Calculated properties

m-HfO2 (-111) slab in vacuum (P21/c, 5 cation layers), 2 N substituted for 3 O, 1× per 44 Å² surface cell on each side / r2SCAN+rVV10 (remark: not checked against measurements) / mean d(M–O_4c) at the surface 2.18 Å / Bader partial charge averaged over surface oxygen atoms bridging 4 cations -1.35 e
a free-standing (001) film of 6 cation layers cut from polar orthorhombic (Pca21) ZrO2, polar axis c, with 1 × (F⁻ added on the positive face and O replaced by F on the negative face) per 27 Å² cell / r2SCAN+rVV10 (remark: not checked against measurements) / average bond length d_avg of O coordinated to 4 metal atoms at the surface with positive polarization charge 2.20 Å / average Bader charge on O atoms bonded to 4 cations at the positively polarized surface -1.36 e